cubic Pt7Ni (Fm-3m, No. 225) / HSE06 / bulk modulus: 279 GPa
CaNi2InZn2 (P-3m1) / LDA / V/N: 16.4 Å³ per atom
monoclinic SnPb2ZnSeTe3 (Pm, No. 6) / rev-vdW-DF2 / E_f: -0.36 eV per atom
monoclinic HfZrS3Te (Cm, No. 8) / rVV10 / E_f: -1.46 eV per atom
trigonal HfZrRuN3 (P3m1, No. 156) / PET-OMat-S (machine-learned potential) / E_f: -1.10 eV per atom
tetragonal Hf2Bi (I4/mmm, No. 139) / r2SCAN / D(E) averaged from about 0.2 eV below to about 0.2 eV above E_F: 0.772 states/eV per atom
BaYNO (P4/mmm) / WC / theoretical E_g: 0.00 eV
rhombohedral Ga6AlP3As4 (R3m, No. 160) / LDA (remark: doubtful: it includes the strain energy of another functional's geometry) / E_f: -0.38 eV per atom
cubic CdPtIn (F-43m, No. 216) / r2SCAN / V/N: 21.8 Å³ per atom
trigonal Ti6O (P-31m, No. 162) / GFN1-xTB (tight binding) (remark: without LO-TO splitting) / highest Γ-point phonon frequency: 316 cm-1
tetragonal V3Cu2 (I4/mmm, No. 139) / rev-vdW-DF2 / D(E) averaged from about 0.4 eV below to about 0.4 eV above E_F: 0.789 states/eV per atom
tetragonal Ga4NAs2P (I-42m, No. 121) / PBEsol (remark: without LO-TO splitting) / highest Γ-point phonon frequency: 515 cm-1
monoclinic Cd3Sc3Bi3SeS2 (Cm, No. 8) / PBEsol / V/N: 30.7 Å³ per atom
orthorhombic TaNb4Mo (Cmmm, No. 65), uniaxial strain ∥ [100]: +2% / vdW-DF3-opt2 / theoretical E_g: 0.00 eV
tetragonal SrIrGe3 (I4mm, No. 107) / r2SCAN / V/N: 20.3 Å³ per atom
tetragonal MgBe2ZnS4 (P-42m, No. 111) / r²SCAN+D3(BJ)-ATM / ε_∞ (isotropic average): 4.781 / long-wavelength index of refraction (isotropic average): 2.187 / birefringence Δn (n_e − n_o): 0.025
triclinic AlGe (P-1, No. 2) / PET-OMat-S (machine-learned potential) / V/N: 21.6 Å³ per atom
tetragonal HfW5Ga2 (P-4m2, No. 115) / LDA (remark: doubtful) / D(E) averaged from about 0.2 eV below to about 0.2 eV above E_F: 0.440 states/eV per atom
monoclinic Si2SeS2 (Cc, No. 9), at the lattice parameters of Ge2SeS2 / revPBE0 / theoretical minimum direct band gap: 3.702 eV
monoclinic TiGeN2O (Cc, No. 9) / HSE06 / m_h* (harmonic average over directions): 1.859 m_0 / Hill shear modulus: 43.82 GPa / VRH-averaged elastic modulus E: 114.8 GPa / ω_max(Γ) of the simulation cell: 914.0 cm-1 / energy of mixing ΔE_mix (reference states: Ge2N2O and Ti2N2O, both in space group Cmc21): 30.35 meV atom⁻¹ / isotropic Poisson ratio (VRH): 0.310
cubic ZnTe (F-43m, No. 216), uniaxial strain ∥ [111]: +0.5% / r2SCAN / lattice parameter a: 6.120 Å / density: 5.593 g/cc / mean nearest-neighbour (NN) spacing: 2.649 Å / minimum distance from Te to its nearest neighbors: 2.649 Å / maximum distance from Te to its first-shell neighbors: 2.654 Å / average transverse strain: -0.111 %; vs expt.: unstrained ZnTe (F-43m): a = 6.1 Å (bulk); unstrained ZnTe (cubic, F-43m): density 5.51 g/cm³ (298 K)
TaMo3Au2 (Amm2) / MS-PBEl / V/N: 16.3 Å³ per atom
w-BN, uniaxial strain ∥ [11-20]: -1.2% / GFN1-xTB (tight binding) / strain-induced change in total energy: 2.362 meV atom⁻¹ / stress along the uniaxial loading direction (positive for tension): -10.77 GPa
tetragonal Si3CGe2 (I-4m2, No. 119), uniaxial strain ∥ [110]: -2.4% / LDA / V/N: 16.3 Å³ per atom
Sb3AlNAs3 (Cm), on the lattice of In3AlNAs3 / PBEsol / D(E) averaged from about 0.2 eV below to about 0.2 eV above E_F: 0.417 states/eV per atom
Pt2PdZn4 (I4/mmm) / HSE06 / V/N: 15.7 Å³ per atom
monoclinic Bi2TaNbO8 (P2, No. 3) / LDA (remark: doubtful: it includes the strain energy of another functional's geometry) / energy of mixing ΔE_mix (reference states: BiNbO4 and BiTaO4, both in space group P2/c): 0.317 meV atom⁻¹
trigonal Nb2C (P-3m1, No. 164) / OFR2 / V/N: 13.9 Å³ per atom
tetragonal AgIn2AsSe2 (I-4m2, No. 119) / r2SCAN / E_f: -0.48 eV per atom
tetragonal SrPtAl3 (I4mm, No. 107) / PBEsol / room-temperature resistivity: 14.9 uOhm cm
orthorhombic Ag2O3 (Fdd2, No. 43), (100)-plane biaxial strain: -1% / PBEsol+D3 / theoretical E_g: 0.52 eV
YPtAl (P-62m) / PBEsol / V/N: 19.2 Å³ per atom